DFT results

## GaAlBAs3 in P3m1, Hg substituting for Ga (site 1 of 2), 1 in 6
PW91 results
theoretical occupied-unoccupied gap: 0.000 eV

## Y<sub>2</sub>TaNbO<sub>8</sub> in #5
DFT-LDA results
theoretical band gap: 3.61 eV

## TiSiC<sub>2</sub> in #156, N at the C position (next to 1 Si and 3 Ti), at a (0001) biaxial strain of -1.5% (ordered structure's axes), site fraction 1/16
DFT-LDA results
remark: doubtful: it includes the strain energy of another functional's geometry
substitutional energy: -3.27 eV

## ordered Ge<sub>0.875</sub>Sn<sub>0.125</sub> in #156, neutral native Sn interstitial, supercell size: 32 atoms
DFT (PBEsol) results
theoretical occupied-unoccupied gap: 0.000 eV

## ordered GaSe<sub>0.5</sub>S<sub>0.5</sub> in #164, two-dimensional (2D) nanosheet, 4L
PBE+D3(BJ) results
energy of cleavage: 0.29 J/m²

## BiS2 in C2/m
DFT (PBEsol) results
shortest nearest-neighbor distance: 2.064 angstrom

## (101) CoSn<sub>2</sub> surface in #140, 8.2-Å-thick slab
DFT (PBEsol) results
⟨d<sub>NN</sub>⟩: 2.578 angstrom
film thickness (nucleus to nucleus): 6.787 angstrom
shortest nearest-neighbor distance: 2.522 angstrom

## (11-20) ordered PbSe<sub>0.5</sub>Te<sub>0.5</sub> surface in #166, 8.9-Å-thick slab
DFT (PBE) results
E<sub>vac</sub> − E<sub>CBM</sub>: 3.76 eV

## Mo2SeTe3 in P3m1, Sb substituting for Te (site 3 of 3), 1 in 12
rev-vdW-DF2 results
remark: doubtful
net spin magnetic moment per cell: 0.204 Bohr magnetons
maximum site-projected spin moment: 0.037 Bohr magnetons

## (11-20) In<sub>2</sub>AlAsSb<sub>2</sub> surface in #156, 6.6-Å-thick slab
PET-MAD-S 1.6 (machine-learned potential) results
surface energy σ: 0.49 J/m²

## B2 NiAl in #221
r2SCAN meta-GGA results
N(E) within ~0.4 eV of E<sub>F</sub>: 0.426 states/eV per atom

## (100) TiNiSi<sub>2</sub> surface in #31, 5.7-Å-thick slab
DFT (PBE) results
N(E) within ~0.2 eV of E<sub>F</sub>: 0.750 states/eV per atom

## HfSnS<sub>2</sub>Se<sub>2</sub> in #156, vanadium at the Sn position, substituted fraction x = 1/4
PBE+D3(BJ) results
lattice parameter a: 3.687 angstrom
c lattice constant: 11.71 angstrom
average distance from the dopant site to its 6 nearest neighbors: 2.474 angstrom
relative variation of the volume per atom: -2.217 %

## NaLi3S2 in Fd-3m, Zn substituting for Na, 1 in 4
r2SCAN meta-GGA results
lattice parameter a: 11.75 angstrom

## Hf<sub>2</sub>TaNbC<sub>4</sub> in #10, B at the C position (next to 3 Hf, 1 Nb and 2 Ta), doped with 25% boron
DFT (PBEsol) results
N(E) within ~0.4 eV of E<sub>F</sub>: 0.264 states/eV per atom

## (001) Hf<sub>2</sub>NbN<sub>3</sub> surface in #71, 9.5-Å-thick slab
DFT (PBE) results
remark: doubtful: it includes the strain energy of another functional's geometry
surface energy σ: 2.70 J/m²

## SrCaZrTiO<sub>6</sub> in #82
r2SCAN+D3(BJ) results
formation enthalpy: -3.54 eV atom⁻¹

## SnGe2O6 in C2
DFT-LDA results
excess enthalpy over a mechanical mixture of P3221 GeO<sub>2</sub> and P3221 SnO<sub>2</sub>: -6.642 meV/atom

## (110) ZrTi<sub>2</sub>N<sub>3</sub> surface in #139, 6.5-Å-thick slab
DFT (PBEsol) results
surface energy σ: 1.41 J/m²

## C15 HfNi<sub>2</sub> in #227
r2SCAN meta-GGA results
N(E) within ~0.4 eV of E<sub>F</sub>: 0.676 states/eV per atom

## Ga<sub>2</sub>AlP<sub>3</sub> in #8, neutral Ga monovacancy, supercell size: 30 atoms
PBEsol+D3 results
remark: doubtful: the moment doesn't fit the electron count, so bands are partly filled on this k-mesh
net spin magnetic moment per cell: 1.416 Bohr magnetons
maximum site-projected spin moment: 0.166 Bohr magnetons

## BN, O at the N position in a sheet, substituted fraction x = 1/16
DFT (PBE) results
remark: doubtful: it includes the strain energy of another functional's geometry
substitutional energy: 1.70 eV

## (11-20) ordered In<sub>0.5</sub>Al<sub>0.5</sub>N surface in #156, 6.6-Å-thick slab
DFT-LDA results
surface energy σ: 1.69 J/m²

## HfZr2Ti2N5 in I4/mmm
DFT (PBE) results
N(E) within ~0.4 eV of E<sub>F</sub>: 0.406 states/eV per atom